- hydroxylated low-quartz SiO2(0001) with 9.7 geminal Si-OH per nm², etch step (*O)2SiF2 + H2O(g) → (*O)SiF2(OH) + *OH (H2O breaking the Si-O back bond), 1.44 nm² cell: ωB97M-V//r²SCAN+rVV10 with a CCSD(T) cluster correction (remark: r2SCAN+rVV10 missed its lab check on barriers) activation barrier (from the adsorbed state) 1.61 eV, transition-state energy (relative to the separated reactants) 0.93 eV, reverse barrier 1.15 eV
- Si(100)-(2×1):H with one H per dimer atom, reaction Si3H8 → SiH(SiH3)2* + H* (opening one of the surface's Si-Si bonds), 1.18 nm² cell: rev-vdW-DF2//r²SCAN+rVV10 (remark: r2SCAN+rVV10 missed its lab check on barriers) activation barrier (from the adsorbed state) 2.15 eV, transition-state energy (relative to the separated reactants) 1.70 eV
- bare amorphous Al2O3, reaction SiMe3(NMe2) → SiMe3* + NMe2* (SiMe3(NMe2) = (dimethylamino)trimethylsilane), 1.11 nm² cell: optB88-vdW//r²SCAN+rVV10 (remark: r2SCAN+rVV10 missed its lab check on barriers; one patch of a glass that a learned potential made) activation barrier (from the adsorbed state) 0.44 eV, transition-state energy (relative to the separated reactants) -1.52 eV
- otherwise H-covered Si(001)-2×1, with one Ge atom just under the site, reaction SiH2Cl2(g) → SiH2Cl* + Cl* (dissociative adsorption) at the two atoms of one dimer (bare Si and bare Si), 2.36 nm² cell: RPBE//r²SCAN+rVV10 (remark: r2SCAN+rVV10 missed its lab check on barriers) activation barrier (from the adsorbed state) 0.07 eV, transition-state energy (relative to the separated reactants) 0.20 eV, reverse barrier 1.85 eV, overall barrier (largest rise from any state to a later one) 0.20 eV
- α-AlF3(01-12) at its fivefold site, ligand transfer F* + Sn(acac)2 → acac* + SnF(acac), which hands acac to a top Al atom (originally bonded to 5 F), 1.92 nm² cell: rev-vdW-DF2//r²SCAN+rVV10 (remark: r2SCAN+rVV10 missed its lab check on barriers; a higher saddle may lie on the way; a lower path may exist; the saddle covers only a later part of the step; the saddle may be that of another motion) activation barrier (from the start of the path) 0.31 eV, transition-state energy (relative to the separated reactants) -1.56 eV, overall barrier (largest rise from any state to a later one, desorption included) 0.90 eV
- β-Si3N4(0001) with surface densities of 6.0 NH2/nm² and 6.0 NH/nm², etch step (*N)2SiF2 + H(g) → (*N)SiHF2 + *N• (H• breaking the Si-N back bond, from the Si side; once the site has reacted with 1 HF; the site also has a dative bond to *NH2), 1.50 nm² cell: HSE06-D3(BJ)//r²SCAN+rVV10 (remark: this method missed its lab check on barriers; a lower path may exist; semilocal DFT tends to lower or remove radicals' barriers) activation barrier (from the adsorbed state) 0.59 eV, transition-state energy (relative to the separated reactants) 0.58 eV, reverse barrier 0.07 eV, overall barrier (largest rise from any state to a later one) 0.59 eV
- amorphous InGaZnO4 with 6.9×10¹⁴ OH/cm², reaction O-MoO2Cl* + H2O → O-MoO2(OH)* + HCl (co-reactant's ligand exchange; following O-H* + MoO2Cl2 → O-MoO2Cl* + HCl; the grafted Mo is bonded to one O and one OH of the surface), 1.16 nm² cell: rev-vdW-DF2//r²SCAN+rVV10 (remark: r2SCAN+rVV10 missed its lab check on barriers; a higher saddle may lie on the way; no saddle was found; one patch of a glass that a learned potential made; the barrier may be largely the molecule's release from another site) activation barrier (from the adsorbed state) 1.29 eV
- amorphous Ta2O5 with 4.7 OH per 100 Å² of surface, reaction Mo(CO)6 → Mo(CO)5* + CO, 1.27 nm² cell: optB88-vdW//r²SCAN+rVV10 (remark: r2SCAN+rVV10 missed its lab check on barriers; one patch of a glass that a learned potential made; the slab has a lower form) activation barrier (from the adsorbed state) 1.26 eV, transition-state energy (relative to the separated reactants) 0.35 eV
- H-terminated Ge(100)-(2×1) (one H per dimer atom), etch step (*Ge)2(*GeH)GeF + HF(g) + H2O(g) → (*Ge)2GeF2 + *GeH2 + H2O(g) (HF breaking the Ge-Ge dimer bond, with H2O as the proton's relay), 1.28 nm² cell: RPBE//r²SCAN+rVV10 (remark: r2SCAN+rVV10 missed its lab check on barriers) activation barrier (from the adsorbed state) 1.53 eV, transition-state energy (relative to the separated reactants) 1.13 eV, reverse barrier (from the adsorbed products) 1.29 eV
- bare tungsten(110), reaction Hf(NMe2)4 → C8H23HfN4* + H* (by C-H scission; Hf(NMe2)4 = tetrakis(dimethylamido)hafnium) at a full inhibitor layer of aniline (bound by aniline → C6H6N* + ½ H2; 2.0 per nm²), 1.48 nm² cell: r²SCAN+rVV10 (remark: not checked against measurements; its electronic state is in doubt) activation barrier (from the adsorbed state) 0.54 eV
- clean InP (110), reaction Mg(C5H5)2(g) → MgC5H5* + C5H5* (dissociative adsorption; MgC5H5 goes to the In atom and C5H5 to the P atom) at two top atoms that surface each other across a trough (bare In and bare P), 1.47 nm² cell: r²SCAN+rVV10 (remark: this method missed its lab check on barriers; a lower path may exist) activation barrier (from an intermediate) 1.28 eV, transition-state energy (relative to the separated reactants) 0.13 eV, reverse barrier (from an intermediate) 0.30 eV, overall barrier (largest rise from any state to a later one) 1.28 eV
- amorphous MoO3 with 4.1 OH per nm² (a model of molybdenum's native oxide), reaction O-H* + Ru(EtCp)(NC4H4) → O-Ru(EtCp)* + pyrrole (Ru(EtCp)(NC4H4) = (ethylcyclopentadienyl)(pyrrolyl)ruthenium), 1.46 nm² cell: r²SCAN+rVV10 (remark: this method missed its lab check on barriers; from a constrained structure, not a true saddle; one patch of a glass that a learned potential made) activation barrier (from the adsorbed state) 0.59 eV, transition-state energy (relative to the separated reactants) -0.84 eV
- clean Si0.5Ge0.5(001)-(2×1) strained to Si (−2.0%), reaction B (adatom) + Si (top layer) → B (top layer) + Si (adatom) (an adatom's exchange into the top layer), 2.36 nm² cell: RPBE//r²SCAN+rVV10 (remark: not checked against measurements; one random arrangement of the alloy) activation barrier 0.69 eV, reverse barrier 1.18 eV
- stepped (000-1) surface of 4H-SiC (bilayer step height), all other surface sites capped by H, reaction C2H2(g) → C2H2* (addition to dangling bonds; one C atom bonds to the bare site) at a bare Si atom at a step's edge, a neighbouring Si bears H, 2.62 nm² cell: HSE06-D3(BJ)//r²SCAN+rVV10 (remark: r2SCAN+rVV10 missed its lab check on barriers; a lower path may exist) activation barrier (from the adsorbed state) 0.14 eV, transition-state energy (relative to the separated reactants) -0.16 eV, reverse barrier 1.21 eV, overall barrier (largest rise from any state to a later one) 0.14 eV
- bare TiN(100), reaction [C5H7O2]* + Mo(PhEt)2 → [C5H7O2]Mo(PhEt)* + PhEt (Mo(PhEt)2 = bis(ethylbenzene)molybdenum) at a full inhibitor layer of acetylacetone (enol) (bound by Hacac → C5H7O2* + ½ H2; 3.4 per nm²), less one molecule per cell,, 1.78 nm² cell: r²SCAN+rVV10 (remark: not checked against measurements; from a constrained structure, not a true saddle; its electronic state is in doubt) activation barrier (from the adsorbed state) 3.10 eV